Simulation summary

- β1-Cu3Al, -1% biaxial strain in the (111) plane: EAM (force field) (remark: without LO-TO splitting) highest zone-center phonon frequency 280 cm-1
- In5PAs2Sb2 (Imm2), +1.2% shear strain between [100] and [001]: r2SCAN (remark: doubtful: the gap is so narrow that the bands may be crossed or inverted) computed smallest direct gap 0.038 eV